First-principles data

Within HSE, monoclinic ordered GeSe1.5S0.5 (space group C2) is found to have a calculated least direct gap of 2.92 eV.

Within HSE06+D3, Pb2UO5 (space group C2/c) is found to have a volume of 16.1 Å³/atom.

Within r²SCAN, V3O7 (space group Pmmn) is found to have a density of 3.54 g/cm³, an energy above competing phases of 40 meV/atom and a cohesive energy of 5.88 eV/atom. When V3O7 (C2/c) is measured, the density is 3.58 g/cm³.

monoclinic PdAu19Tl9PbSb4P16 (space group Pm) was studied in r²SCAN, where its net moment equals 0.00 μB/atom.